First-principles data

Within BEEF-vdW, tetragonal GaAlIn2Ni12 (#139) is found to have an electronic density of states near the Fermi level (within about 0.4 eV) of 0.970 states/eV per atom, a spin polarization near E_F of -29.04 % and a largest atomic spin magnetic moment of 0.340 μB.
orthorhombic Sn4Pt3La2Mg (#21) was studied in r2SCAN+SOC, where its electronic density of states near the Fermi level (within about 0.4 eV) equals 0.376 states/eV per atom.
Within MS-B86bl, Sb substituting for Co in Co (Fm-3m) (1 in 27) is found to have an electronic density of states near the Fermi level (within about 0.4 eV) of 0.732 states/eV per atom, a spin polarization near E_F of -57.57 %, a total magnetization of the cell of 44.65 μB and a largest atomic spin magnetic moment of 1.814 μB.
Within HISS, a neutral Lu-on-Al antisite in orthorhombic AlLuSi (#63) (36-atom cell) is found to have an electronic density of states near the Fermi level (within about 0.4 eV) of 0.256 states/eV per atom.